compound  symmetry  system  functional  remark  net spin moment [μ_B/atom]
FeCoPt2  I4/mmm  -  BEEF-vdW  -  1.4
FePt₂Au₃  Cm  -  DFT (r2SCAN)  -  0.6
LaFeCN(100)  P4/nmm  5.4-Å-thick slab  MS1  -  0.5
CrNbCN  R3m  -  DFT (r2SCAN)  -  0.5
Fe5Sn  P-3m1  (10-10) surface, 10.6 Å film  HISS  -  2.5
KReCl₅F  I4mm  -  DFT-PBEsol  -  0.2
Mg₅MnPt₆(001)  Immm  18.7-Å-thick slab  DFT (r2SCAN)  -  0.4
ZrCo₃Ni₃Si₆  Cmm2  -  DFT (LDA)  doubtful: the smearing may have much effect on the result  0.0
Sc3MnRu2  P4/mmm  -  DFT (r2SCAN)  -  0.6
TbAu2Si2  I4/mmm  -  DFT-PBEsol  -  1.2
Co₈MnAl₃Ga₄  Pm3̄m  -  HSEsol  -  0.6
CdNiF₄(100)  Cmmm  10.4-Å-thick slab  DFT-PBEsol  -  0.3